Simulation summary

the aqueous cleavage of the Si-O bond of SiH2(OSiH3)-OSiH3 (a cluster model of hydrogen silsesquioxane) by water (helped by H3PO4), 3 further explicit waters, etchant at 1 mol/L, associative path by r²SCAN-D4/SMD//B3LYP-D4 (remark: this method missed its lab check) → G$_{rel}$ of the reactant complex (RC) at 25 °C, with the infinitely separated reactants set to zero 32.9 kJ mol⁻¹, free energy of TS1 with respect to the isolated reactants at 25 °C (Si–O formation with 3 H transfers) 66.4 kJ mol⁻¹, ΔG(INT) vs. separated reactants (adduct, 25 °C) 61.7 kJ mol⁻¹, product-complex free energy at 25 °C, referenced to the free reactants 31.3 kJ mol⁻¹
amorphous InGaZnO4, O atom (bonded to 1 In, 1 Ga and 2 Zn; 3.85 Å from the defect) at an O vacancy holding two H (charge 0; as two H on metals; the missing O was bonded to 1 In and 2 Ga; nearest metals Ga at 2.0 Å, Ga at 2.0 Å, In at 2.4 Å, Zn at 2.9 Å and Zn at 3.0 Å) by r²SCAN (remark: such values missed their lab check; a learned potential made the glass) → ¹⁷O quadrupolar coupling constant C_Q -2.28 MHz, η$_Q$ 0.53
gaseous SnClI2, name: chlorodiiodotin by ωB97M-V//ωB97X-D3(BJ) → I 5p contribution to the orbital occupied by the extra electron at the optimized anion geometry 44 %, Sn 5s contribution to the orbital occupied by the extra electron at the optimized anion geometry 23 %, Sn 5p contribution to the orbital occupied by the extra electron at the optimized anion geometry 21 %, Cl 3p contribution to the orbital occupied by the extra electron at the optimized anion geometry 9 %, root-mean-square (RMS) radius of the orbital occupied by the extra electron in the geometry-optimized anion 2.5 Å
Ru(0001) bearing 6.0 terrace Cl per nm², etch step *RuCl3 + *Cl → RuCl4(g) (the Ru is an adatom, and takes Cl from the terrace), 1.01 nm² cell by r²SCAN+rVV10 (remark: not checked against measurements) → ΔE$_{rxn}$ before desorption of the products -0.48 eV
amorphous SiO2 with 4.1 OH per nm², etch step (*O)SiF3 + HF(g) → *OH + SiF4(g) (HF breaking the last Si-O back bond, with a neighbouring group of the surface as the proton's relay; once the site has reacted with 1 HF), at a site where one Si atom starts bonded to F at 1.56, F at 1.57, F at 1.57, O at 1.59 Å, 1.45 nm² cell by rev-vdW-DF2//r²SCAN+rVV10 (remark: r2SCAN+rVV10 missed its lab check on barriers; a higher saddle may lie on the way; a lower path may exist; one patch of a glass that a learned potential made; one site of one small amorphous model; the saddle covers only a later part of the step; the saddle covers only part of the step; the surface is metastable, as it has a lower form) → reverse activation energy from the adsorbed products 1.98 eV
clean (101) facet of anatase-phase TiO$_2$, ordered monolayer of the carboxylic acid C13H26O2 (R-COOH → RCOO* + H*, R = dodecyl, H* on a surface anion) by r²SCAN+rVV10 on rev-vdW-DF2 geometries (remark: this kind of calculation missed its lab check) → SAM packing density with the lowest energy per adsorbate (2.58 vs 3.45 vs 5.17) 2.58 molecules/nm²
cubic Mo (Im$\bar{3}$m), interstitial hydrogen atom at the 1/2⟨111⟩ screw dislocation, Burgers vector 1/2⟨111⟩, line along ⟨111⟩, one defect per 8.1 Å of line by PBEsol (remark: the same calculation in r2SCAN missed its lab check in other metals) → dislocation binding energy E$_b$ (E$_b$ > 0 means attraction) 0.50 eV
Si(001)-2×1 with all other surface sites capped by H, band of the rock of BH2 bonded to Ge and Si (mixed with the twist of BH2 bonded to Ge and Si; one mode per cell) at the reacting site after the step B2H6(g) → BH3* + BH3(g) (at the two atoms of one dimer (bare Si and bare Ge)), 2.4 nm² cell by rev-vdW-DF2 (remark: not checked against measurements; the product may have lower forms) → I$_{IR}$ per cell (E ⊥ surface) 0.0 km/mol
an O vacancy with added N near the interface of amorphous HfO2 on amorphous InGaZn4O7, 6.7 Å into the amorphous InGaZn4O7 from interface 1 by HSE06 (remark: one site in one model; includes a wider rearrangement of the stack; not checked against measurements) → dissociation energy for release of a free N atom, defect charge q = +1 in both initial and final states 3.97 eV
Cl in place of one Ir atom 4.6 Å below the stepped Ir(211) surface by RPBE on rescaled rev-vdW-DF2 geometries (remark: the same calculation in rev-vdW-DF2 missed its lab check on pure metals) → substitution energy ΔE$_{sub}$ (Cl source: HCl gas minus 0.5 H$_2$, Ir sink: solid Ir) 5.41 eV
Mn at the Ir/β-Si$_3$N$_4$ coincidence phase boundary, (111) plane of Ir against (0001) plane of β-Si$_3$N$_4$, one solute atom per 1.60 nm², matched at 25:3 surface cells, rotated by 30°, Si3N4 strained by 3.2% and 3.2% by r²SCAN (remark: this method missed its lab check; an idealized interface, with no sites tried inside the Si3N4) → Rice-Wang ΔW$_{sep}$ per solute, solute retained on the cleaved Ir surface (< 0 embrittling) 0.24 eV, segregation-induced change in ideal work of fracture per unit area, solute ending up on the Ir fracture surface 0.02 J/m^2
the gas-phase ion-pair formation e⁻ + MgCl(NHtBu) → MgCl⁻ + NHtBu⁺ (rearranged) + e⁻ by B2GP-PLYP-D3(BJ)//ωB97X-D3(BJ) (remark: not checked against measurements) → thermochemical reaction threshold ΔE(0 K) 6.71 eV
bare (110) face of tungsten, full inhibitor layer of trimethylamine (bound by NMe3 → C3H8N* + ½ H2), 1.48 nm² cell, 3.4 molecules per nm² by r²SCAN+rVV10 (remark: its electronic state is in doubt) → work function 2.27 eV
beta-Si3N4 (P63/m), Fe on Si's site, charge -1, spin 5/2, about Cs symmetry, nucleus: N with 2 Si at 1.69 Å and 1 Fe at 1.90 Å, 1.9 Å from the atom with the most spin by r²SCAN on HSE06 geometries → ¹⁴N NQCC -1.30 MHz, Voronoi atomic spin population ρ 0.194 electrons
dissociation of adsorbed SiH$_3$CH$_3$ into adsorbed CH$_3$ and adsorbed SiH$_3$ on the Ru/Si-terminated (110) surface of CsCl-type RuSi by rev-vdW-DF2 (remark: not checked against measurements) → energy change of the surface reaction, each species adsorbed on its own 0.69 eV
aqueous-phase hydrolysis of the Ga-N linkage by water in the Ga(OH)$_2$(H$_2$O)-NHGa(OH)$_2$(H$_2$O) cluster representing GaN, 3 further explicit waters, in pure water, hydrolysis by PBE0-D3(BJ)/SMD//B3LYP-D4 (remark: this method missed its lab check; the metal has fewer neighbors than in many solids, so may react far more easily than its film; the metal may hold too few waters; ωB97M-V's barriers on metals are below measured ones; forms with a further bridge, which can be much lower, were left out) → ΔG‡(25 °C, largest rise from reactants or any earlier minimum) 66.8 kJ mol⁻¹, log10 of the Eyring rate constant per bond (s⁻¹) in pure water at 25 °C 1.1